Simulation summary

GGA-PBEsol run on α-cristobalite SiO₂(101) surface with 4.9 single silanol groups per nm², band of the rock of CH3 bonded to N (mixed with the antisymmetric N-C stretch of CH3 bonded to N; the 3rd highest in wavenumber of 3 such; one mode per cell) at the reacting site after the step Zn-O-H* + Hf(NMe2)4 → Zn-O-Hf(NMe2)3* + HNMe2 (earlier: ZnMe2 binds at O-H and loses Me as CH4, then H2O replaces the grafted group's Me with OH, releasing CH4), in-plane cell area of 1.6 nm² (remark: not checked against measurements; the product may have lower forms) finished: IR intensity per cell from the dynamic dipole normal to the surface = 0.8 km/mol